r²SCAN predicts that AlMg5Zn2 (P63/mmc) has a nearest neighbours (Zn–Al) of 2.53 Å, a nearest neighbours (Mg–Al) of 2.69 Å and a nearest neighbours (Mg–Zn) of 2.73 Å.

r²SCAN predicts that LiYPd2Ge2 (P-3m1) has a nearest neighbours (Pd–Ge) of 2.50 Å, a nearest neighbours (Li–Pd) of 2.66 Å and a nearest neighbours (Y–Ge) of 3.04 Å.